DFT results

At the DFT (LDA) level, rubidium copper trifluoride (Pm$\bar{3}$m, #221) shows a ΔH$_{f}$ of -2.26 eV/atom.

According to MACE-MPA-0 (machine-learned potential), PbCdTe$_{2}$ (P3m1, #156) has a volume per atom of 42.5 Å³/atom.

According to SevenNet-l3i5 (machine-learned potential), ZrPbSi$_{2}$O$_{8}$ (Pmmm, #47) has a bulk modulus K of 176 GPa.

According to PET-OMat-S (machine-learned potential), InGa$_{2}$AlSb$_{4}$ (Pm, #6) has a ΔH$_{f}$ of -0.12 eV/atom.